formula, system, method, remark, "energy change on reaction (starting from the free gas and the empty glass, by-product lost to the gas phase, negative if energetically favoured) [eV]"
"amorphous SiO2 (OH/Si = 1/6, modeled as Si36O75H6)", "reaction Si-OH + HCl → Si-Cl + H2O of one molecule with one Si-OH bond, single reaction site chosen for low E_product, 1.62 Å bond, first shell of attacked Si: 4 O, of leaving O: 1 H and 1 Si, θ(Si–O–H) = 124°", r2SCAN on r2SCAN+rVV10 geometries, the same calculation in r2SCAN+rVV10 missed its lab check on reaction energies; the glass is a bond-switching model, 0.21